Simulation summary

compound  symmetry  case  theory  remark  result
beta-silicon nitride  No. 176  carbon–hydrogen complex (C_Si–Hᵢ), spin magnetic moments of 1 and 0 μB in charge states 0 and -1, respectively, metastable in charge state -1  DD-r2SCAN  one charge is never the lowest (negative U); it has rearranged away from the named sites; other motions may carry the capture; such barriers missed their lab check, and real ones can be far lower  Marcus capture barrier (electron capture at charge 0) 0.10 eV
α-quartz SiO2  P3221  As on Si's site next to a vacancy of O, net spin 0 μB at charge +1 and 1 μB at charge 0, in a metastable form at charge +1  HISS  such barriers missed their lab check, and real ones can be far lower  Marcus capture barrier (hole capture at charge 0) 1.18 eV
GaN (gallium(III) nitride)  -  interstitial iridium atom (Irᵢ), total spin moment of 0 μB in the +1 charge state and 1 μB in the 0 charge state  HISS  a lower electronic state was found; other motions may carry the capture; such barriers missed their lab check, and real ones can be far lower  Marcus capture barrier (electron capture at charge +1) 0.01 eV
monoclinic hafnia  No. 14  substitutional iridium on the hafnium site (IrHf), total spin moment of 0 μB in the -1 charge state and 1 μB in the -2 charge state  DD-r2SCAN  a lower electronic state was found; one charge is never the lowest (negative U); one vibration describes it poorly; the host also self-traps holes; such barriers missed their lab check, and real ones can be far lower  Marcus capture barrier (hole capture at charge -2) 0.66 eV
4H-silicon carbide  -  substitutional iridium on the silicon site (IrSi), Si_h site, net magnetic moment 0 μB when the charge is +1 and 1 μB when it is 0  HISS  such barriers missed their lab check, and real ones can be far lower  Marcus capture barrier (electron capture at charge +1) 1.32 eV; classical capture barrier from the configuration-coordinate curves (hole capture at charge 0) 2.44 eV; Marcus capture barrier (hole capture at charge 0) 2.07 eV
Si (silicon)  -  germanium–hydrogen complex (Ge_Si–Hᵢ), total spin moment of 0 μB in the +1 charge state and 1 μB in the 0 charge state  DFT-HSE06  one charge is never the lowest (negative U); such barriers missed their lab check, and real ones can be far lower  Marcus capture barrier (electron capture at charge +1) 0.12 eV
InGaZnO₄ (IGZO)  No. 10  substitutional rhenium on the gallium site (ReGa), ordered cations, spin moment of 0 μB in the +4 charge state and 1 μB in the +3 charge state  DD-r2SCAN  an unsure charge correction; the carrier changes its orbital on the way; such barriers missed their lab check, and real ones can be far lower  Marcus capture barrier (electron capture at charge +4) 0.94 eV; classical capture barrier from the configuration-coordinate curves (hole capture at charge +3) 0.00 eV; Marcus capture barrier (hole capture at charge +3) 0.00 eV
Si₂N₂O (disilicon dinitride oxide)  No. 36  substitutional zinc on the silicon site (ZnSi), spin magnetic moments of 2 and 1 μB in charge states 0 and -1, respectively, metastable in charge state -1  HISS  such barriers missed their lab check, and real ones can be far lower  Marcus capture barrier (hole capture at charge -1) 0.11 eV
α-aluminum oxide  -  interstitial ruthenium atom (Ruᵢ), total spin moment of 0 μB in the +2 charge state and 1 μB in the +1 charge state  DD-r2SCAN  the carrier changes its orbital on the way; such barriers missed their lab check, and real ones can be far lower  Marcus capture barrier (electron capture at charge +2) 0.51 eV
bixbyite indium(III) oxide  -  indium vacancy defect (VIn), at the In site with 6 O neighbors (average distance 2.19 Å), spin moment 3 μB in the +2 charge state and 2 μB in the +1 charge state  DFT-r2SCAN  the same atoms are lower as another defect; the spin is unsure; one charge would lose its carrier to a band; the host also self-traps holes; from an extrapolated curve; such barriers missed their lab check, and real ones can be far lower  Marcus capture barrier (hole capture at charge +1) 0.18 eV
AlN (aluminum nitride)  -  substitutional germanium on the nitrogen site (GeN), total spin moment of 1 μB in the +4 charge state and 2 μB in the +3 charge state  HISS  one charge is never the lowest (negative U); an unsure charge correction; such barriers missed their lab check, and real ones can be far lower  Marcus capture barrier (electron capture at charge +4) 2.39 eV; Marcus capture barrier (hole capture at charge +3) 0.03 eV
Ge (germanium)  -  substitutional rhodium (RhGe), total spin moment of 1 μB in the 0 charge state and 0 μB in the -1 charge state  DFT-HSE06  such barriers missed their lab check, and real ones can be far lower  Marcus capture barrier (electron capture at charge 0) 0.04 eV; Marcus capture barrier (hole capture at charge -1) 0.08 eV
zinc-blende SiGe  -  substitutional nickel on the silicon site (NiSi), ordered compound, not a random alloy, M_tot(q = -1) = 1 μB, M_tot(q = -2) = 2 μB  DFT-r2SCAN  the spin is unsure; other motions may carry the capture; the carrier changes its orbital on the way; such barriers missed their lab check, and real ones can be far lower  Marcus capture barrier (hole capture at charge -2) 1.11 eV
baddeleyite (zirconium dioxide)  -  substitutional molybdenum on the zirconium site (MoZr), total spin moment of 1 μB in the +1 charge state and 2 μB in the 0 charge state  DD-r2SCAN  such barriers missed their lab check, and real ones can be far lower  Marcus capture barrier (electron capture at charge +1) 1.01 eV
hexagonal La2O3  P-3m1  vacancy of O, on the O site with 4 La neighbours at a mean 2.39 Å, net spin 0 μB at charge +2 and 1 μB at charge +1, in a metastable form at charge +1  HISS  the host also self-traps holes; such barriers missed their lab check, and real ones can be far lower  Marcus capture barrier (hole capture at charge +1) 2.12 eV